Relaxed structures from a DFT study of AlCl3 adsorbed on Al/Sc-terminated Al3Sc(111) precovered with 2.5 (MeCp) per nm²

They can include metastable forms and reference structures, such as a clean host or a free molecule. Learned potentials proposed many of the starting structures, and made any amorphous part.

A slab (Al84C30H35Sc28), relaxed in rev-vdW-DF2 with the first 56 atoms held:
177
Lattice="15.3199 0 0 -7.66 13.2674 0 0 0 25" pbc="T T F"
Sc 0 0 6
Al 7.66 0 6
Al 2.736 0.948 6
Al 10.396 0.948 6
Sc 5.471 1.895 6
Al 13.131 1.895 6
Al 0.547 2.843 6
Al 8.207 2.843 6
Al 3.283 3.791 6
Sc 10.943 3.791 6
Al -1.641 4.738 6
Al 6.019 4.738 6
Sc 1.094 5.686 6
Al 8.754 5.686 6
Al -3.83 6.634 6
Al 3.83 6.634 6
Al -1.094 7.581 6
Sc 6.566 7.581 6
Al 1.641 8.529 6
Al 9.301 8.529 6
Sc -3.283 9.477 6
Al 4.377 9.477 6
Al -0.547 10.424 6
Al 7.113 10.424 6
Al -5.471 11.372 6
Sc 2.189 11.372 6
Al -2.736 12.32 6
Al 4.924 12.32 6
Al 6.019 0.316 8.364
Al 13.678 0.316 8.364
Al 1.094 1.264 8.364
Sc 8.754 1.264 8.364
Al 3.83 2.211 8.364
Al 11.49 2.211 8.364
Sc -1.094 3.159 8.364
Al 6.566 3.159 8.364
Al 1.641 4.107 8.364
Al 9.301 4.107 8.364
Sc 4.377 5.054 8.364
Al 12.037 5.054 8.364
Al -0.547 6.002 8.364
Al 7.113 6.002 8.364
Al 2.189 6.95 8.364
Sc 9.848 6.95 8.364
Al -2.736 7.897 8.364
Al 4.924 7.897 8.364
Sc 0 8.845 8.364
Al 7.66 8.845 8.364
Al -4.924 9.793 8.364
Al 2.736 9.793 8.364
Al -2.189 10.74 8.364
Sc 5.471 10.74 8.364
Al 0.547 11.688 8.364
Al 8.207 11.688 8.364
Sc -4.377 12.636 8.364
Al 3.283 12.636 8.364
Sc 12.032 0.633 10.729
Sc 2.209 2.502 10.73
Sc 7.671 4.439 10.704
Sc -2.181 6.303 10.696
Sc 3.258 8.226 10.723
Al 1.035 10.09 10.748
Sc 8.732 10.113 10.705
Al 3.852 11.065 10.734
Sc -1.083 12.015 10.695
Al 6.544 12.007 10.724
Al -5.982 12.915 10.74
Al 1.619 13.002 10.743
Al -0.561 1.626 10.755
Al 7.091 1.588 10.815
Al 9.844 2.537 10.836
Al 4.941 3.469 10.818
Al 12.56 3.468 10.805
Al 0.037 4.436 10.802
Al 2.72 5.394 10.782
Al 5.483 6.341 10.817
Al 0.521 7.269 10.847
Al 8.211 7.292 10.835
Al -4.352 8.237 10.794
Al -1.675 9.187 10.823
Al 6.011 9.155 10.826
Al -3.833 11.024 10.83
Al 4.393 0.598 10.853
Al 10.414 5.38 10.852
Sc 15.316 -0.001 13.027
Al 3.299 3.898 13.01
Al -1.597 4.662 13.002
Sc 2.157 11.396 13.013
Al 7.684 0.011 13.128
Al 2.67 0.8 13.088
Al 10.323 0.905 13.133
Al 8.177 2.794 13.121
Al 5.999 4.802 13.097
Al 8.787 5.776 13.097
Al 3.862 6.595 13.088
Al -3.812 6.769 13.126
Al -1.217 7.724 13.13
Al 1.556 8.64 13.106
Al 9.475 8.563 13.105
Al 4.315 9.598 13.102
Al 7.063 10.55 13.061
Al 13.214 1.886 13.152
Al 0.528 2.797 13.155
Al -2.785 12.126 13.151
Al -0.603 10.423 13.279
Al -5.457 11.326 13.288
Al 4.91 12.322 13.261
Sc 5.379 1.883 13.553
Sc 10.948 3.763 13.599
Sc 1.089 5.741 13.586
Sc 6.551 7.705 13.593
Sc -3.29 9.438 14.504
H 2.768 2.283 15.487
C 7.057 9.208 15.549
H 7.495 10.207 15.523
C 3.839 2.103 15.553
H 3.126 8.379 15.584
C 4.449 0.822 15.684
C 4.855 3.083 15.711
H 4.715 4.158 15.728
C 11.72 4.777 15.738
C -0.138 5.345 15.724
H -3.007 5.687 15.727
C 0.173 6.73 15.729
H -0.535 7.553 15.732
C 5.667 8.913 15.662
H 4.872 9.656 15.687
H -3.75 13.146 15.699
C 12.198 3.437 15.814
C 1.081 4.628 15.842
C 10.304 4.732 15.805
H -1.127 4.911 15.758
H 7.485 4.905 15.794
H 9.648 5.593 15.838
C 7.773 8 15.781
H -0.991 12.28 15.845
H 12.036 0.617 15.945
C 5.837 1.005 15.93
C 6.078 2.404 15.927
C 11.086 2.564 15.944
H 13.236 3.117 15.894
C 9.916 3.371 15.909
C 2.135 5.577 15.923
C 1.577 6.885 15.878
H 8.849 7.923 15.857
H 1.17 3.552 15.966
C 5.547 7.53 15.952
H 10.262 0.562 16.061
H 8.909 2.995 16.061
H 3.177 5.343 16.114
C 6.842 6.963 16.052
H 1.573 9.019 16.119
H 7.853 0.29 16.203
H 7.027 2.869 16.165
H 4.627 6.997 16.171
C 2.261 8.171 16.226
C 11.156 1.129 16.365
H -0.221 10.282 16.371
C -0.845 13.234 16.373
H 10.485 7.525 16.528
H -5.535 10.168 16.548
C 7.139 5.594 16.579
C -4.175 8.384 16.576
C -4.53 9.756 16.605
C -2.771 8.293 16.723
H -2.209 7.37 16.833
C -3.331 10.504 16.759
C -2.237 9.599 16.857
H -3.267 11.581 16.879
H 6.241 5.157 17.035
C -0.818 9.918 17.224
H 2.616 8.15 17.272
H 7.918 5.635 17.356
H 11.231 1.071 17.465
H -0.961 13.04 17.454
H -0.318 9.023 17.62
H -0.782 10.692 18.003
